1. aqueous cleavage of the Si-C bond of Si(OH)3-C2H5 (a cluster model of a low-k film, as made or after a plasma) by OH⁻, plus 3 explicit H2O, etchant conc. 1 M, proceeding associatively: ωB97M-V/SMD//B3LYP-D4 (remark: this method missed its lab check) ΔG<sub>RC</sub> relative to isolated reactants (T = 25 °C) -1.8 kJ/mol, ΔG‡(TS1) vs. separated reactants (Si–O formation, 25 °C) 49.7 kJ/mol, relative Gibbs energy of the intermediate adduct (25 °C, separated reactants taken as zero) 37.5 kJ/mol, Gibbs energy at 25 °C of the second transition state, where the Si–C bond is cleaved and hydrogen is transferred, referenced to infinitely separated reactants 135.6 kJ/mol, product-complex free energy at 25 °C, referenced to the free reactants -102.0 kJ/mol
2. cleavage of the Si–O bond by aqueous F⁻ in the Si(OSiH<sub>3</sub>)(OH)<sub>2</sub>-OH cluster model of SiO<sub>2</sub>, plus 3 explicit H2O, etchant conc. 1 M, proceeding associatively: LC-ωPBE-D3(BJ)/SMD//B3LYP-D4 (remark: this method missed its lab check) ΔG<sub>RC</sub> relative to isolated reactants (T = 25 °C) 12.9 kJ/mol, ΔG‡(TS1) vs. separated reactants (Si–F formation, 25 °C) 55.4 kJ/mol, relative Gibbs energy of the intermediate adduct (25 °C, separated reactants taken as zero) 33.2 kJ/mol, relative Gibbs energy of TS2 at 25 °C (Si-O cleavage and 2 H transfers, separated reactants set to zero) 87.4 kJ/mol, product-complex free energy at 25 °C, referenced to the free reactants 32.9 kJ/mol
3. aqueous oxidation of the Si-C bond of SiF3-CH3 (a cluster model of a low-k organosilicate) by HO2⁻, multistep oxidation in 1 M etchant with 3 extra explicit solvent waters: LC-ωPBE-D3(BJ)/SMD//B3LYP-D4 (remark: this method missed its lab check) ΔG<sub>RC</sub> relative to isolated reactants (T = 25 °C) 35.7 kJ/mol, relative Gibbs energy of the intermediate adduct (25 °C, separated reactants taken as zero) -23.6 kJ/mol, Gibbs energy of the second transition state relative to the separated reactants (Si-O forms, C-O forms, Si-C breaks, O-O breaks and H transfer, 25 °C) 121.9 kJ/mol, product-complex free energy at 25 °C, referenced to the free reactants -384.6 kJ/mol
4. the aqueous cleavage of the B-O bond of BF2-OSi(OH)3 (a cluster model of borosilicate glass) by HF, 3 further explicit waters, etchant at 1 mol/L, associative path: ωB97M-V/C-PCM//B3LYP-D4 (remark: this method missed its lab check) ΔG<sub>RC</sub> relative to isolated reactants (T = 25 °C) 14.2 kJ/mol, relative Gibbs energy of the intermediate adduct (25 °C, separated reactants taken as zero) -37.7 kJ/mol, product-complex free energy at 25 °C, referenced to the free reactants -28.1 kJ/mol
5. breaking of the Si-O bond in a cluster model of SiO<sub>2</sub>, Si(OH)<sub>3</sub>-OSiH<sub>3</sub>, on reaction with OH⁻ in the aqueous phase, plus 4 explicit H2O, etchant conc. 1 M, proceeding associatively: PBE0-D3(BJ)/SMD//B3LYP-D4 (remark: this method missed its lab check) ΔG<sub>RC</sub> relative to isolated reactants (T = 25 °C) -24.8 kJ/mol, ΔG‡(TS1) vs. separated reactants (Si–O formation + H transfer, 25 °C) 45.1 kJ/mol, relative Gibbs energy of the intermediate adduct (25 °C, separated reactants taken as zero) 10.2 kJ/mol, relative free energy of TS2 at 25 °C (Si-O cleavage, separated reactants taken as zero) 32.6 kJ/mol, product-complex free energy at 25 °C, referenced to the free reactants -22.6 kJ/mol
6. aqueous Ge–H oxidation reaction between CH3C(O)OOH and the GeH(GeH<sub>3</sub>)<sub>2</sub>-H cluster model of Ge, one-step oxidation pathway at c<sub>etchant</sub> = 1 M, model with 3 additional explicit H₂O: PBE0-D3(BJ)/SMD//B3LYP-D4 (remark: this method missed its lab check) ΔG<sub>RC</sub> relative to isolated reactants (T = 25 °C) 18.8 kJ/mol, ΔG(separated reactants → TS) at 25 °C with Ge–O/H–O forming, Ge–H/O–O breaking and 2 H transferring 96.1 kJ/mol, product-complex free energy at 25 °C, referenced to the free reactants -339.1 kJ/mol
7. oxidative attack of aqueous H<sub>2</sub>O<sub>2</sub>, accompanied by the F⁻ ion, on the Ge–Si bond of the SiGe model cluster GeH<sub>2</sub>(SiH<sub>3</sub>)-SiH<sub>3</sub>, multi-step oxidation pathway, 3 extra explicit waters, 1 mol L⁻¹ pre-associated etchant: PBE0-D3(BJ)/SMD//B3LYP-D4 (remark: this method missed its lab check) ΔG<sub>RC</sub> relative to isolated reactants (T = 25 °C) 23.7 kJ/mol, ΔG‡(TS1) vs. separated reactants (Si–F formation, 25 °C) 46.3 kJ/mol, ΔG(IM1) vs. separated reactants (bond intact, 25 °C) 41.6 kJ/mol, relative free energy of TS2 at 25 °C (Ge-Si cleavage, separated reactants taken as zero) 60.1 kJ/mol, G<sub>rel</sub> of Int2 (bond cleaved without replacement, T = 25 °C, isolated reactants as zero) 55.2 kJ/mol, Gibbs energy of the third intermediate relative to the separated reactants (with the bond broken and nothing in its place, 25 °C) 53.7 kJ/mol
8. combined attack of HF and H<sub>3</sub>O⁺ on a Si(CH<sub>3</sub>)(OH)<sub>2</sub>-NHSiH<sub>3</sub> cluster representing SiCN with Si–N bond rupture in aqueous medium, 1 M pre-complexed etchant, +3 explicit H2O, associative route: ωB97M-V/SMD//B3LYP-D4 (remark: this method missed its lab check) ΔG<sub>RC</sub> relative to isolated reactants (T = 25 °C) 8.7 kJ/mol, ΔG<sub>TS1</sub> vs. isolated reactants (Si–F bond making plus 2 H transfers, T = 25 °C) 21.0 kJ/mol, Gibbs energy change from the separated reactants to the first intermediate (adduct) at 25 °C -10.3 kJ/mol, G<sub>rel</sub> of intermediate 2 (adduct, 25 °C, reference: reactants at infinite separation) -6.4 kJ/mol, product-complex free energy at 25 °C, referenced to the free reactants -71.1 kJ/mol
9. splitting of the silicon model compound Si(OH)<sub>3</sub>-SiH<sub>3</sub> at the Si-Si bond by the HF<sub>2</sub>⁻ anion in water, 1 further explicit water, etchant at 1 mol/L, associative path: r2SCAN-D4/SMD//B3LYP-D4 (remark: this method missed its lab check; with so few waters the separated reactants lie too high, so the etchant seems too reactive) ΔG<sub>RC</sub> relative to isolated reactants (T = 25 °C) -2.4 kJ/mol, ΔG‡(TS1) vs. separated reactants (Si–F formation, 25 °C) 37.6 kJ/mol, relative Gibbs energy of the intermediate adduct (25 °C, separated reactants taken as zero) 18.6 kJ/mol, free energy of the second transition state (Si–Si bond breaking, 3 hydrogen transfers) with respect to the isolated reactants at 25 °C 50.5 kJ/mol, product-complex free energy at 25 °C, referenced to the free reactants -108.6 kJ/mol
10. aqueous oxidation of the Si-H bond of Si(OSiH3)2(SiH3)-H (a cluster model of silicon's native oxide) by peracetic acid, multistep oxidation in 1 M etchant with 3 extra explicit solvent waters: ωB97M-V/C-PCM//B3LYP-D4 (remark: this method missed its lab check) ΔG<sub>RC</sub> relative to isolated reactants (T = 25 °C) 35.9 kJ/mol, ΔG<sub>TS1</sub> vs. isolated reactants (Si–O bond making plus 2 H transfers, T = 25 °C) 83.9 kJ/mol, relative Gibbs energy of the intermediate adduct (25 °C, separated reactants taken as zero) 73.7 kJ/mol, ΔG(TS2) vs. separated reactants (O–H formation, Si–H and O–O scission, H transfer, 25 °C) 114.3 kJ/mol, product-complex free energy at 25 °C, referenced to the free reactants -430.5 kJ/mol
11. aqueous cleavage of the Si-O bond of Si-OH at a corner of the cage Si4O6, whose other corners bear H (a cluster model of SiO2) by HF with H3O⁺, 1 M pre-complexed etchant, +3 explicit H2O, associative route: r2SCAN-D4/SMD//B3LYP-D4 (remark: this method missed its lab check) ΔG<sub>RC</sub> relative to isolated reactants (T = 25 °C) 29.5 kJ/mol, ΔG‡(TS1) vs. separated reactants (Si–F formation, 25 °C) 46.1 kJ/mol, Gibbs energy change from the separated reactants to the first intermediate (adduct) at 25 °C 36.6 kJ/mol, G<sub>rel</sub> of intermediate 2 (adduct, 25 °C, reference: reactants at infinite separation) 27.7 kJ/mol, TS3 free energy vs. free reactants (Si-O bond rupture, 25 °C) 38.0 kJ/mol, product-complex free energy at 25 °C, referenced to the free reactants 26.7 kJ/mol
12. aqueous cleavage of the Si-B bond of Si(OH)3-BH3⁻ (a cluster model of boron-doped silicon) by HF2⁻, 3 additional explicit water molecules, 1 M etchant, direct pathway without adduct formation: ωB97M-V/SMD//B3LYP-D4 (remark: this method missed its lab check; continuum solvation is poor at so high a charge) ΔG<sub>RC</sub> relative to isolated reactants (T = 25 °C) 20.7 kJ/mol, G<sub>rel</sub> of the first TS (H transfer) at 25 °C, referenced to the free reactants 106.3 kJ/mol, ΔG(INT) vs. separated reactants (bond intact, 25 °C) 40.8 kJ/mol, Gibbs energy of the second transition state relative to the separated reactants (Si-F forms and Si-B breaks, 25 °C) 73.0 kJ/mol, product-complex free energy at 25 °C, referenced to the free reactants -97.3 kJ/mol